First-principles data

A (010)-oriented surface of CaAg (space group Cmcm, #63) (5.7 Å film) was studied in r2SCAN (remark: doubtful), where its density of states within about 0.2 eV of the Fermi level equals 0.710 states/eV per atom.
Within LDA, a (100)-oriented surface of MoGeSi (space group Pmn21, #31) (6.7 Å film) is found to have a density of states within about 0.2 eV of the Fermi level of 0.359 states/eV per atom.
A (001)-oriented surface of C49-titanium disilicide (3.6 Å film) was studied in PBEsol, where its density of states within about 0.2 eV of the Fermi level equals 0.705 states/eV per atom.
A (101)-oriented surface of LaMn2Ge2 (space group I4/mmm, #139) (3.8 Å film) was studied in PBE, where its density of states within about 0.2 eV of the Fermi level equals 0.875 states/eV per atom, its spin polarisation near the Fermi level equals -20.60 % and its largest spin moment on one atom equals 3.244 μB.
A (001)-oriented surface of Ta3Ge4Si2 (space group C2, #5) (6.7 Å film) was studied in LDA, where its density of states within about 0.2 eV of the Fermi level equals 0.881 states/eV per atom.
A (100)-oriented surface of Zr2Ga (space group I4/mcm, #140) (6.6 Å film) was studied in PBEsol, where its density of states within about 0.2 eV of the Fermi level equals 1.263 states/eV per atom.
Within PBE, a (001)-oriented surface of iron tellurate (space group P42/mnm, #136) (4.5 Å film) (remark: not the ground state) is found to have a density of states within about 0.2 eV of the Fermi level of 0.324 states/eV per atom, a spin polarisation near the Fermi level of 33.64 % and a largest spin moment on one atom of 2.955 μB.
Pd4S (space group P-421c) was studied in r2SCAN, where its density of states within about 0.2 eV of the Fermi level equals 0.476 states/eV per atom.